compound & space group & system & theory & remark & calculated E$_{g}$ [eV] \\
\hline
SrCa$_{2}$N$_{2}$ & No. 164 & (11$\bar{2}$0) surface, 7.9 Å film & HSE06 & - & 1.25 \\
Cu$_{2}$Ru$_{3}$O$_{8}$ & No. 12 & (100) surface, 4.7 Å film & PBEsol & - & 0.00 \\
CaZn$_{2}$GaSi & - & slab model of the (100) surface, about 8 Å thick (on the ordered crystal's own axes), with Ba for the outermost Ca & PBEsol & - & 0.00 \\
tin monoselenide & - & slab model of the (110) surface, about 8 Å thick, with Te for the outermost Se & HSE03 & - & 0.00 \\
ordered Ba$_{0.5}$Ca$_{0.5}$F & No. 166 & (10$\bar{1}$0) surface, 7.5 Å film & HSEsol & - & 0.00 \\
TaNb$_{6}$Mo$_{2}$ & No. 12 & - & HSE06 & - & 0.00 \\
Cd$_{2}$Zn$_{2}$Se$_{3}$Te & No. 160 & - & HISS+SOC & - & 1.36 \\
Sr2La2CoTe2O12 & R-3 & - & HSE06 & doubtful: two programs disagree under PBEsol & 4.01 \\